{"formula": "ordered Ta3ZnGa0.5Al1.5", "sg": "C2", "xc": "LDA", "remark": "doubtful: it includes the strain energy of another functional's geometry", "excess enthalpy over a mechanical mixture of Amm2 Ta2ZnAl and Amm2 Ta2GaAl [meV atom⁻¹]": -14.09}